DFT results

We ran DFT (r2SCAN) on GeSiON2 (space group Cm) and found that its theoretical density is 3.78 g/cm³, its energy above the convex hull of competing phases is 51 meV/atom and its atomization energy per atom is 5.43 eV per atom.
When La6Ir2Ag (space group P-31m, trigonal) is calculated with DFT (r2SCAN), the magnetic moment per atom is 0.00 μB per atom.
When the (111) surface of Rb2Zn3F8 (space group C2/m) is calculated with r²SCAN+rVV10, the surface energy γ is 0.42 J/m².
We ran DFT (r2SCAN) on He2Ba2CuScO4 (space group P4/mmm, tetragonal) and found that its ΔH_f is -2.02 eV per atom.